{"formula": "Be3Pd2Ni", "sg": "P4/mmm", "xc": "r2SCAN", "electrical resistivity of a square nanowire 8 nm wide at 300 K (r2SCAN) [micro-ohm cm]": 19.9}